{"formula": "rhombohedral Rb₂K₂HgP₂", "sg": "R3̄m", "case": "Sb_P center, 1 in 8", "xc": "HSE", "remark": "doubtful: it includes the strain energy of another functional's geometry", "substitution energy [eV]": -0.27}
{"formula": "cubic ZrIrCoZn", "sg": "F4̄3m", "xc": "GGA-PBEsol", "lowest optical phonon at the zone centre (negative if imaginary) [cm⁻¹]": 168.0}
{"formula": "α-copper(II) orthovanadate", "case": "P_O center (site 2 of 4), 1 in 16", "xc": "HSE", "remark": "doubtful", "substitution energy [eV]": 3.81}
{"formula": "orthorhombic In₄Al₂P₃As₃", "sg": "Pmm2", "case": "V_In× center (site 4 of 4), 24-atom cell", "xc": "r²SCAN", "mean outward shift of the defect site's first shell of neighbours [Å]": -0.776, "largest shift of a host atom [Å]": 2.531}
{"formula": "tetragonal CoPt₄Ni(110) slab", "sg": "P4/mmm", "case": "7.7 Å film", "xc": "HSE", "remark": "doubtful: the cells may be in different spin or electronic states, so their differences needn't come from the stated change", "net moment [μB per atom]": 0.81}
{"formula": "hexagonal Zn₃SeTe₂(101̄0) slab", "sg": "P6₃mc", "case": "7.2 Å film", "xc": "GGA-PBEsol", "surface energy [J/m²]": 0.28}
{"formula": "tetragonal RuZnSn₄", "sg": "I4/mcm", "xc": "HSE", "remark": "doubtful", "density of states within about 0.4 eV of the Fermi level [states/eV per atom]": 0.222}
{"formula": "monoclinic Ti₂Fe₃Pt₄(001) slab", "sg": "C2/m", "case": "7.7 Å film", "xc": "r²SCAN", "remark": "doubtful", "calculated band gap [eV]": 0.00}
{"formula": "CdHgSSe", "sg": "Cm", "case": "Br substituting for S (site 1 of 4), 1 in 8", "xc": "HSE", "remark": "doubtful: it includes the strain energy of another functional's geometry", "substitution energy [eV]": 0.21}
{"formula": "tetragonal SrNi₄Sn₂(101) slab", "sg": "I4/mcm", "case": "8.2 Å film", "xc": "HSE", "calculated band gap [eV]": 0.00}
{"formula": "orthorhombic In₃BP₄", "sg": "Pmm2", "xc": "GGA-PBEsol", "transverse speed of sound in a polycrystal [km/s]": 2.896, "elastic Debye temperature [K]": 347.0}
{"formula": "monoclinic Co₂Ag₂CuRu", "sg": "C2/m", "xc": "GGA-PBEsol", "volume [Å³ per atom]": 13.5}
{"formula": "monoclinic Ti₄Nb₃N₇", "sg": "C2/m", "xc": "r²SCAN", "lattice constant a [Å]": 10.10, "lattice constant b [Å]": 3.026, "lattice constant c [Å]": 9.228}
{"formula": "CaNi2Ga", "sg": "P63/mmc", "case": "(11-20) surface, 10.2 Å film", "xc": "HSE", "work function [eV]": 3.67}
{"formula": "HfTi3Al2C2", "sg": "P3m1", "case": "Mg substituting for Ti (site 3 of 3), 1 in 12", "xc": "GGA-PBEsol", "substitution energy [eV]": 2.53}
{"formula": "orthorhombic Y₂Cu₄SnGe₃", "sg": "C222", "case": "Pt_Cu center (site 3 of 3), 1 in 12", "xc": "PET-OMAD-S (machine-learned potential)", "substitution energy [eV]": -1.03}
{"formula": "rhombohedral Bi₂Se₂Te", "sg": "R3m", "case": "nanosheet, 1 layer", "xc": "HSE06+D3", "remark": "doubtful", "electron affinity [eV]": 4.39}
{"formula": "Pb3Sn2S4Se", "sg": "I4mm", "case": "(100) surface, 4.2 Å film", "xc": "HISS+SOC", "calculated band gap [eV]": 2.04}
{"formula": "trigonal Mg₂Pd₄In₃(112̄0) slab", "sg": "P3̄m1", "case": "6.8 Å film", "xc": "HSE", "work function [eV]": 4.20}
{"formula": "hexagonal Y₂PTe", "sg": "P6₃/mmc", "case": "Sc_Y center, 1 in 16", "xc": "OFR2", "remark": "doubtful: it includes the strain energy of another functional's geometry", "substitution energy [eV]": 0.54}
{"formula": "orthorhombic tantalum monoboride", "sg": "Cmcm", "case": "Cl_B center, 12.5% Cl", "xc": "DFT-LDA", "density of states within about 0.4 eV of the Fermi level [states/eV per atom]": 0.334}
{"formula": "rhombohedral Mg₃HgTe₃Se", "sg": "R3m", "xc": "PBEsol+D3", "energy of formation [eV per atom]": -0.69}
{"formula": "orthorhombic PtNi₆AgAl₈", "sg": "Cmmm", "case": "Ni_Al× center (8-fold site), 32-atom cell, from the pure elements", "xc": "GAM", "remark": "doubtful: it includes the strain energy of another functional's geometry", "defect formation energy [eV]": 1.02}
{"formula": "In5Al3P7As", "sg": "R3m", "case": "neutral In vacancy (site 2 of 5), 64-atom cell", "xc": "AM05", "remark": "doubtful", "calculated widest gap near the Fermi level [eV]": 0.621}